Calculated properties

BeCdSi<sub>2</sub>As<sub>4</sub> (#121) was studied in HSE06, where its calculated least direct gap equals 0.94 eV, its calculated band gap with spin-orbit coupling equals 0.75 eV, its density equals 4.67 g/cm³ and its energy above competing phases equals 73 meV/atom.
Within r²SCAN, a (101) slab of BaZnS<sub>2</sub> (#62) is found to have a surface energy of 0.48 J/m².
Within HSE06, CuIn5Se4S4 (P-42m) is found to have a calculated least direct gap of 1.36 eV and a calculated band gap with spin-orbit coupling of 1.34 eV. In experiments on CuIn5Se4S4 (phase not stated), the band gap is 1.3 eV (film, spray pyrolysis).
A (010) slab of Pr<sub>2</sub>Al<sub>2</sub>Ge (#71) was studied in the study of adsorption in HSE06 (starting from r2SCAN's structures), where its adsorption energy of O by HSE06 equals -2.475 eV.
Within r2SCAN for the defects, against the other code's G0W0 band edges, bismuth niobate (BiNbO<sub>4</sub>) (#52) is found to have a p-type doping limit above G0W0's valence-band top of 1.59 eV.
A (010) slab of gallium(III) telluride (Ga<sub>2</sub>Te<sub>3</sub>) (#9) was studied in r²SCAN (remark: on (010), C next to Ga, H to Te), where its energy of CH4's fragments side by side in r2SCAN equals 0.95 eV.
Within r²SCAN, Ta5Co (Cmmm) is found to have a magnetic moment of 0.00 μB per atom.
MgB (#166) was studied in r2SCAN+rVV10, where its formation energy equals -0.13 eV per atom.